Computed values

formula	symmetry	case	functional	remark	result
tetragonal ordered Hf0.5Zr0.5C	P4/mmm	-0.5% uniaxial strain along [001]	GGA-PBE	-	density of states within about 0.2 eV of the Fermi level 0.140 states/eV per atom; energy relative to the unstrained cell 0.474 meV/atom; uniaxial stress, positive in tension -2.275 GPa
CaPb2	P63/mmc	-3% biaxial strain in the (0001) plane, other dimensions held	r²SCAN	-	density of states within about 0.2 eV of the Fermi level 0.442 states/eV per atom; energy relative to the unstrained cell 22.83 meV/atom; mean in-plane stress, positive in tension -4.006 GPa
tetragonal Nb2Ti3N5	I4/mmm	on the lattice of Hf2Ti3N5	r²SCAN	-	density of states within about 0.2 eV of the Fermi level 0.450 states/eV per atom
orthorhombic FeCoNi2	Pmm2	-1% uniaxial strain along [001]	optB86b-vdW	-	density of states within about 0.2 eV of the Fermi level 1.035 states/eV per atom; mean Fermi velocity 2.618 10⁵ m/s; spin polarisation near the Fermi level -66.57 %; largest spin moment on one atom 2.557 μB; energy relative to the unstrained cell 0.836 meV/atom; uniaxial stress, positive in tension -2.580 GPa
orthorhombic Ce4AuPdCu2	Pmmm	at 1 GPa	GGA-PBE	-	density of states within about 0.2 eV of the Fermi level 2.247 states/eV per atom
tetragonal CoNiSi4	P4/mmm	-2.4% uniaxial strain along [100]	LDA	-	density of states within about 0.2 eV of the Fermi level 0.177 states/eV per atom
tetragonal GeGa2Te4	I-4m2	at 4 GPa	r²SCAN	doubtful	density of states within about 0.2 eV of the Fermi level 0.405 states/eV per atom
tetragonal Ge3C	P-4m2	-	revPBE	-	density of states within about 0.2 eV of the Fermi level 0.109 states/eV per atom; shear modulus (Hill average) 57.25 GPa; Young's modulus (Hill average) 139.1 GPa; elastic constant C11 145.9 GPa; elastic constant C12 45.10 GPa; elastic constant C13 49.01 GPa